Simulation summary

Crystal; Symmetry; System; Functional; Remark; Result
monoclinic HfO2; P21/c; interstitial Ni, net spin 1 μB at charge +3 and 0 μB at charge +2; DD-r²SCAN; "the host also self-traps holes; such barriers missed their lab check, and real ones can be far lower"; "height of the crossing point above the initial-state minimum in the configuration coordinate diagram, hole capture at q = +2 0.02 eV; Marcus barrier for hole capture in charge state +2 0.01 eV"
bixbyite In2O3; Ia-3; Mg on In's site next to a vacancy of In, on the In site with 6 O neighbours at a mean 2.18 Å and the In site with 6 O neighbours at a mean 2.19 Å, net spin 3 μB at charge +1 and 2 μB at charge 0; DD-r²SCAN; "the same atoms are lower as another defect; the carrier changes its orbital on the way; from an extrapolated curve; such barriers missed their lab check, and real ones can be far lower"; ΔE_b for electron capture, q = +1 (classical, from potential energy curves along the configuration coordinate) 0.24 eV
α-quartz silica; -; nearest-neighbor Mg_Si–Li_i pair, net spin 1 μB at charge 0 and 0 μB at charge -1; DFT (r2SCAN); "the carrier changes its orbital on the way; from an extrapolated curve; such barriers missed their lab check, and real ones can be far lower"; height of the crossing point above the initial-state minimum in the configuration coordinate diagram, hole capture at q = -1 0.14 eV
4H-silicon carbide; P6_3mc, hexagonal; defect pair of vanadium at the silicon position and the silicon vacancy, on the hexagonal site of Si and the quasi-cubic site of Si, net spin 1 μB at charge 0 and 2 μB at charge -1; DFT (r2SCAN); "the same atoms are lower as another defect; the spin is unsure; may be a broken-symmetry spin state; such barriers missed their lab check, and real ones can be far lower"; "ΔE_b for electron capture, q = 0 (classical, from potential energy curves along the configuration coordinate) 1.65 eV; Marcus barrier for conduction-band electron capture by the 0 charge state 1.51 eV; height of the crossing point above the initial-state minimum in the configuration coordinate diagram, hole capture at q = -1 0.94 eV; Marcus barrier for hole capture in charge state -1 0.87 eV"
IGZO; P2/m, monoclinic; nearest-neighbor Si_Ga–V_In pair, with its cations ordered, on the In site with 6 O neighbours at a mean 2.19 Å, net spin 1 μB at charge +1 and 2 μB at charge 0, in a metastable form at charge +1 and 0; HISS; "the same atoms are lower as another defect; may be a broken-symmetry spin state; one charge is never the lowest (negative U); from an extrapolated curve; such barriers missed their lab check, and real ones can be far lower"; "ΔE_b for electron capture, q = +1 (classical, from potential energy curves along the configuration coordinate) 1.03 eV; Marcus barrier for conduction-band electron capture by the +1 charge state 1.50 eV; height of the crossing point above the initial-state minimum in the configuration coordinate diagram, hole capture at q = 0 0.10 eV; Marcus barrier for hole capture in charge state 0 0.12 eV"
alpha-quartz germanium dioxide; -; Mg_Ge center, net spin 1 μB at charge -1 and 0 μB at charge -2; HISS; "the carrier changes its orbital on the way; such barriers missed their lab check, and real ones can be far lower"; "ΔE_b for electron capture, q = -1 (classical, from potential energy curves along the configuration coordinate) 0.51 eV; Marcus barrier for conduction-band electron capture by the -1 charge state 0.66 eV; Marcus barrier for hole capture in charge state -2 0.84 eV"
zircon-type ZrSiO4; -; N_O center, net spin 1 μB at charge +2 and 0 μB at charge +1, in a metastable form at charge +1; DFT (r2SCAN); "one charge is never the lowest (negative U); the same atoms are lower as another defect; from an extrapolated curve; such barriers missed their lab check, and real ones can be far lower"; "height of the crossing point above the initial-state minimum in the configuration coordinate diagram, hole capture at q = +1 0.04 eV; Marcus barrier for hole capture in charge state +1 0.05 eV"
zinc-blende GaAs; F-43m; N on As's site next to a vacancy of As, net spin 1 μB at charge 0 and 0 μB at charge -1, in a metastable form at charge 0; DFT (r2SCAN); "one charge is never the lowest (negative U); one vibration describes it poorly; such barriers missed their lab check, and real ones can be far lower"; ΔE_b for electron capture, q = 0 (classical, from potential energy curves along the configuration coordinate) 0.01 eV